* AgBi2SbS6 [R3]: r2SCAN+rVV10 and r2SCAN position of the strongest Raman peak 298 cm-1, strongest Raman peak area as % of total spectral area 41, absolute Raman efficiency of the dominant peak 25000 ×10⁻⁹ per cm per sr, sum of the scattering efficiencies of all Raman lines 62000 ×10⁻⁹ per cm per sr, ⟨ε∞⟩ 10.93